First-principles data

HSE06 ΔSCF on r2SCAN geometries run on zinc-blende GaAs [F-43m], B on Ga's site, charge 0, atom: As with 1 B at 2.17 Å and 3 Ga at 2.49 Å, 2.2 Å from the defect (remark: such values missed their lab check; one k-point can split like atoms by about 0.3 eV) finished: As 3d core-level binding energy shift from the defect-free crystal = 0.23 eV
transition-state theory on HSE06-D3(BJ)//r2SCAN+rVV10 run on amorphous HfO2 with 6.7 OH per nm², reaction benzotriazole → C6H4N3* + H* (by N-H scission), 1.19 nm² cell, gas at 10 Pa (remark: r2SCAN+rVV10 missed its lab check on sticking probabilities; one patch of a glass that a learned potential made; the product can fall back, so it assumes a further step that takes 1 s) finished: common logarithm of the net per-site reaction rate in s⁻¹ at 150 °C, competition from other reactions ignored = -1.1, common logarithm of the net per-site reaction rate in s⁻¹ at 250 °C, competition from other reactions ignored = -1.0, common logarithm of the net per-site reaction rate in s⁻¹ at 350 °C, competition from other reactions ignored = -2.2, common logarithm of the net per-site reaction rate in s⁻¹ at 450 °C, competition from other reactions ignored = -3.9
HSE06 on r2SCAN geometries run on amorphous In-Ga-Zn oxide (In:Ga:Zn = 3:1:2), interstitial H (charge 0; as H on metal; nearest metals Zn at 1.7 Å, Zn at 1.8 Å, Zn at 3.0 Å, In at 3.6 Å and In at 3.7 Å) (remark: not checked against measurements; a learned potential made the glass; the structure isn't a minimum in HSE06; this form is never the stable one in HSE06) finished: rms width of the whole ESR spectrum from In, Ga and H hyperfine coupling = 14.2 mT, standard deviation σ of the entire In, Ga and H hyperfine pattern in ESR after removing the nucleus with the largest contribution = 11.8 mT, spin participation number divided by the number of atoms in the cell (N ≈ 170) = 0.048
hybrid DFT (HSE06) run on interface-adjacent H interstitial at the coherent Al0.25Ga0.75N/GaN(0001) heterointerface, 2.5 Å into the Al0.25Ga0.75N from interface 1, the Ga face, (0001), of GaN against Al0.25Ga0.75N, bonded to 1 N at charge +1, bonded to 3 Ga at charge -1 (remark: one site in one model) finished: net magnetic moment (spin only) in charge state 0 = 1 μB, intrinsic atomic orbital (IAO) partial charge of H in charge state 0 = 0.04 e, largest atomic Hirshfeld spin population, on H, charge state 0 = 0.35 μB
HSE06 ΔSCF on r2SCAN+rVV10 geometries run on dried amorphous SiO2, with strained, exposed Si and 1.4 free OH per nm², N atom (bonded to 2 C and Hf; one of 2 alike) of intact adsorbed Hf(NEtMe)4, coverage 0.69 per nm² (remark: its lab check passed, but had no case like this; one small patch, and a learned potential made the glass; the surface is metastable, as it has a lower form; at best metastable, as a reacted form is lower) finished: N 1s XPS peak position on a binding-energy scale zeroed at the adsorbate-free surface's vacuum level and calibrated with one measured line = 403.13 eV
harmonic transition-state theory on r2SCAN+rVV10//rev-vdW-DF2 run on the reaction CHC(CF3)O* + O* → CC(CF3)O* + OH* on Ir(111) (remark: the same calculation in rev-vdW-DF2 missed its lab check on barriers) finished: log10 of the forward reaction rate per site in s⁻¹ at unit coverages and 200 °C = -1.5, log10 of the forward reaction rate per site in s⁻¹ at unit coverages and 300 °C = 1.1, log10 of the forward reaction rate per site in s⁻¹ at unit coverages and 400 °C = 2.9, log10 of the backward rate constant in site⁻¹ s⁻¹ at 300 °C and unit coverages = 3.0
RPBE//rev-vdW-DF2 run on CH3NC on the Si-terminated (110) surface of Mo5Si3 (remark: the same calculation in rev-vdW-DF2 missed its lab check) finished: formation energy E_f with respect to gaseous CH4, NH3 and H2 = 3.32 eV
ωB97M-V//ωB97X-D3(BJ) run on the gas-phase dissociation As(tBu)Cl2⁻ → AsCl2⁻ + tBu (remark: not checked against measurements; a ground state's spin is unsure) finished: dissociation energy at 0 K = 1.95 eV
DFT (r2SCAN) run on amorphous In-Ga-Zn oxide (In:Ga:Zn = 1:2:1), Zn atom (bonded to 4 O; 3.06 Å from the defect) at an O vacancy (charge 0; the missing O was bonded to 3 In and 1 Ga; nearest metals In at 1.3 Å, Ga at 2.0 Å, In at 2.4 Å, In at 2.5 Å and Zn at 3.1 Å) (remark: such values missed their lab check; a learned potential made the glass; the sign means little, as η is near 1) finished: ⁶⁷Zn NQCC (C_Q) = 18.5 MHz, quadrupolar asymmetry parameter ηQ = 0.91
r2SCAN-D4//ωB97X-D3(BJ) run on gas-phase dissociation SnMe3(iPr) → SnMe2(iPr) + CH3 (remark: not checked against measurements) finished: bond dissociation energy (BDE) at 0 K = 2.67 eV
DFT (r2SCAN) run on In-Zn-O in the amorphous phase (In:Zn at. ratio 1:3), O atom (neighbours Zn at 1.97 Å (which has 3 O), In at 2.10 Å (5 O), In at 2.21 Å (6 O), Zn at 2.23 Å (4 O); 2.64 Å from the defect) at an O vacancy holding one H (charge +1; as H on metal; the missing O was bonded to 4 Zn; nearest metals Zn at 1.7 Å, Zn at 2.0 Å, Zn at 2.4 Å, Zn at 2.6 Å and Zn at 3.4 Å) (remark: not checked against measurements; a learned potential made the glass; includes a lasting rearrangement of the glass; without the cell's charged background, about 0.2 eV higher per unit of positive charge; with the core hole its sign may differ) finished: O 1s XPS binding energy shift (initial-state approximation) referenced to the mean of all O sites in the defect-free film = 0.27 eV, O 1s binding energy shift without final-state effects, relative to the same atom in the absence of the defect = 0.57 eV
a collision-limit estimate on r2SCAN-D4//PBE0-D3(BJ) run on the gas-phase reaction BH2(SiH3) → BH(SiH3) + H (remark: not checked against measurements) finished: upper limit of log10 k∞ (k∞ in s⁻¹) at 200 °C = -27.9, upper limit of log10 k∞ (k∞ in s⁻¹) at 300 °C = -20.1, upper limit of log10 k∞ (k∞ in s⁻¹) at 400 °C = -14.6